DFT results

formula  space group  case  theory  ionization potential [eV]
La8Cu3O16 (lanthanum copper oxide)  P1  (010) face, O-terminated, with LaO beneath, from the bulk band edges  r²SCAN  3.6
CoSn2O5 (cobalt tin oxide)  Cmcm  (100) face, terminated by half a layer of CoSn2O5, with CoSn2O5 beneath, from the bulk band edges  r2SCAN+U  5.8